First-principles data

formula, symmetry, system, theory, remark, result
cubic silicon (Si), Fd-3m, "Be_i at the 90° Shockley partial, Burgers vector 1/6⟨112⟩, line along ⟨110⟩, glide plane (111), core structure: glide set, with the single-period reconstruction, one defect per 15.4 Å of line", dielectric-dependent r²SCAN hybrid on r²SCAN geometries, "the same calculation in r2SCAN missed its lab check; the clean core has a lower form, which was corrected for", "binding energy to the dislocation (positive = attractive) for a mid-gap Fermi level, charge state 0 at the core and +1 in the bulk 1.06 eV"
cubic silicon carbide (SiC), F-43m, "Si-site Mg at the Si core of the 90° Lomer dislocation, Burgers vector 1/2⟨110⟩, line along ⟨110⟩, glide plane (001), core structure: 5/7 ring, one defect per 12.3 Å of line", HSE06 on r²SCAN geometries, the same calculation in r2SCAN missed its lab check in Si; the crystal between the cell's cores is strongly sheared, "defect–dislocation binding energy at E_F = E_V + 0.34 eV, positive for attraction 1.92 eV; defect–dislocation binding energy at E_F = E_V + 2.18 eV, positive for attraction 1.71 eV"